CsRb₂Au₃SbAs [No. 8] / PET-MAD-S 1.6 (machine-learned potential) / enthalpy of mixing ΔH_mix from the R3̄m end members CsRb₂Au₃Sb₂ and CsRb₂Au₃As₂ -0.890 meV per atom